## InGaZnO<sub>4</sub> in the amorphous state, O atom (neighbours Ga at 1.85 Å (which has 3 O), Ga at 1.90 Å (4 O), In at 2.19 Å (5 O); 3.07 Å from the defect) at an O vacancy (charge +1; the missing O was bonded to 1 In, 1 Ga and 2 Zn; nearest metals Ga at 1.9 Å, Zn at 2.2 Å, Zn at 2.3 Å, In at 2.5 Å and Zn at 3.3 Å)
LAK on r2SCAN geometries results
remark: a learned potential made the glass; it may ionize in a larger cell; this form is never the stable one in HSE06
s-like net spin within the atom's PAW radius: 0.007 electrons
p component of the local spin magnetization in the PAW sphere: 0.042 electrons